We ran RPBE//r2SCAN+rVV10 on the reaction BCl3 → BCl2* + Cl* (dissociative adsorption) on SiO2(0001) (α-quartz, bare, siloxane termination) (A_cell = 1.44 nm²) (remark: r2SCAN+rVV10 missed its lab check on barriers; may be largely strain) and found that its transition-state energy above the adsorbed reactants is 4.08 eV, its transition-state energy relative to the separated reactants is 4.27 eV, its energy barrier in the reverse direction is 0.30 eV and its maximum cumulative rise in energy from any state to a later one on the reaction profile, net of any dips is 4.27 eV.
When Co at the [0001]-tilt Σ7 (21-30) symmetric grain boundary in hcp Ru (on Ru sites, solute coverage 1.64 atoms/nm²) is calculated with r2SCAN + Landauer transport (remark: this method missed its lab check on pure metals' clean boundaries; what a magnetic solute adds depends strongly on the functional; the functionals differ on the solute's moment; may not be converged), the specific resistance of the spin-up channel is 1.17 fΩ m² and the RA of the spin-down channel alone is 1.19 fΩ m².
When the nonpolar orthorhombic Pbcn polymorph of HfO2 at an Zr cation fraction of 50% (zero external stress, random alloy modelled by one Hf16Zr16O64 SQS) is calculated with DFT-r2SCAN, the min(a_pc, b_pc, c_pc) is 4.945 Å, the second-longest pseudocubic lattice parameter is 5.229 Å and the longest pseudocubic lattice parameter is 5.734 Å.
When MoO2Cl2 adsorbed on a full inhibitor layer of hexamethyldisilazane (bound by SiMe3(NHSiMe3) + H* → SiC3H9* + SiC3H11N; 2.7 per nm²), less one molecule per cell, on amorphous Al2O3 surface bearing 7.2 OH groups per nm² (in-plane cell area 1.11 nm²) is calculated with HSE06-D3(BJ)//r2SCAN+rVV10 (remark: not checked against measurements; one patch of a glass that a learned potential made; the slab has a lower form), the non-dissociative adsorption energy (negative if bound) is -1.26 eV.
When the exchange reaction GaF3(g) + SiH2Cl2(g) → GaHF2(g) + SiHCl2F(g) is calculated with ωB97M-V//ωB97X-D3(BJ), the Eckart-barrier tunneling enhancement factor at the highest saddle point at 100 °C is 1, the Eckart-barrier tunneling enhancement factor at the highest saddle point at 200 °C is 1, the Eckart-barrier tunneling enhancement factor at the highest saddle point at 300 °C is 1 and the Eckart-barrier tunneling enhancement factor at the highest saddle point at 400 °C is 1.
We ran HISS on amorphous indium zinc oxide (2:1 In:Zn) with one O replaced by N (parent site O, CN = 3: Zn (1.90 Å), In (2.05 Å), In (2.08 Å)) (remark: a learned potential made the glass; not checked against measurements, and a related check on crystals missed; one site in one model; includes a lasting rearrangement of the glass) and found that its O vacancy filling energy relative to ½N2 (q = 0 empty, q = -1 filled, E_F at the CBM, negative if exothermic) is 0.52 eV and its O vacancy filling energy relative to ½N2 (q = +2 empty, q = -1 filled, E_F at the CBM, negative if exothermic) is 0.35 eV.
When the reaction N-H* + HfCl4 → N-HfCl3* + HCl at a full inhibitor layer of butyltrihydroxysilane (bound by Si(nBu)(OH)3 + NH2* → SiC4H11O3* + NH3; 3.4 per nm²) on a-Si3N4 surface bearing 4.3 NH2 groups and 4.3 NH groups per nm² (in-plane cell area 1.16 nm²) is calculated with rev-vdW-DF2//r2SCAN+rVV10 (remark: not checked against measurements; an unconfirmed saddle; its edge-sharing tetrahedra may be unusually reactive; one patch of a glass that a learned potential made; the slab has a lower form), the transition-state energy relative to the separated reactants is 1.57 eV, the ΔE‡ (from the adsorbed state) is 2.29 eV and the ΔE_TS, inhibited minus uninhibited surface, each at its best site is 2.64 eV.
When neutral V_Al in titanium trialuminide (TiAl3) in #139 is calculated with DFT-r2SCAN (remark: not checked against measurements), the formation energy relative to bulk Al is 2.54 eV.
When an ordered monolayer of the thiol C4H10S (R-SH → RS* + ½ H2, R = butyl) on bare Co(0001) (5.44 molecules per nm², 2 per cell) is calculated with BEEF-vdW on rev-vdW-DF2 geometries (remark: not checked against measurements; uncertain by about 0.2 μB), the Δμ_spin of the ferromagnetic slab (coated − uncoated) is -0.3 μB per molecule.
When a free-standing (011) film of 8 cation layers cut from polar orthorhombic (Pca21) HfO2 (polar axis c, with 1 × (O replaced by 2 F) on each face per 37 Å² cell) is calculated with r2SCAN+rVV10 (remark: not checked against measurements; it may have no barrier to the lower form; only metastable), the vertical distance from cation layer 1 to cation layer 2, counted from the surface with positive bound charge is 1.468 Å, the vertical distance from cation layer 2 to cation layer 3, counted from the surface with positive bound charge is 1.964 Å, the vertical distance from cation layer 3 to cation layer 4, counted from the surface with positive bound charge is 1.703 Å, the vertical distance from cation layer 4 to cation layer 5, counted from the surface with positive bound charge is 1.887 Å, the vertical distance from cation layer 5 to cation layer 6, counted from the surface with positive bound charge is 1.695 Å and the vertical distance from cation layer 6 to cation layer 7, counted from the surface with positive bound charge is 2.106 Å.
We ran ωB97M-V/SMD//B3LYP-D4 on the first transition state in the aqueous oxidation of the Si-Ge bond of SiH2(GeH3)-GeH3 (a cluster model of SiGe) by H2O2 (3 further explicit waters, etchant at 1 mol/L, multistep oxidation; at this point: Si-O forms and 2 H transfers) and found that its Wiberg bond order between the central Si and the leaving Ge is 0.93, its net atomic charge of the silicon centre from intrinsic atomic orbitals is 0.53 e, its charge of the departing Ge atom in the intrinsic atomic orbital basis is 0.16 e and its Wiberg bond index (WBI) for the incipient Si–O bond is 0.33.
When an O atom (bonded to 2 In and 2 Ga; to 1 In and 2 Ga without the defect; 3.85 Å from the defect) at an O vacancy (charge 0; the missing O was bonded to 2 Ga and 1 Zn; nearest metals Ga at 1.1 Å, Zn at 2.1 Å, Ga at 2.8 Å, Ga at 3.0 Å and Ga at 3.2 Å) in amorphous InGaZnO4 is calculated with DFT-r2SCAN (remark: such values missed their lab check; a learned potential made the glass), the ¹⁷O C_Q is -4.04 MHz and the quadrupolar asymmetry parameter η_Q is 0.87.
We ran B2GP-PLYP-D3(BJ)//ωB97X-D3(BJ) on the gas-phase dissociative ionization e⁻ + InCl2(SMe) → InCl(SMe)⁺ + Cl + 2 e⁻ (remark: not checked against measurements) and found that its thermochemical threshold at 0 K is 11.08 eV.
We ran r2SCAN-D4//ωB97X-D3(BJ) on gaseous LiCp (name: (cyclopentadienyl)lithium) (remark: not checked against measurements) and found that its vertical ionization potential is 7.94 eV and its adiabatic ionization energy is 7.49 eV.
We ran r2SCAN+rVV10 on rev-vdW-DF2 geometries on an ordered monolayer of the carboxylic acid C13H10O2 (R-COOH → RCOO* + ½ H2, R = biphenyl-4-yl) on unmodified molybdenum (110) (4.77 molecules per square nanometre, with 2 in the computational cell) (remark: this kind of calculation missed its lab check; such changes were mostly too negative) and found that its ΔWF upon coating is -2.08 eV.
We ran harmonic transition-state theory on optB88-vdW//rev-vdW-DF2 on the reaction PtCl2(CO)2* + SiH3* → PtCl(CO)2* + SiH3Cl* on Si-terminated PtSi(011) (axes b < a < c) (remark: the same calculation in rev-vdW-DF2 missed its lab check on barriers; a bond is so stretched that an adsorbate may be little more than its pieces; the barrier may be far too high, as the path may not begin at the reactant's lowest pose; further bonds break past the saddle) and found that its log10 of the reverse rate coefficient in s⁻¹ per surface site at 300 °C, for unit coverages of the reacting species is 8.8.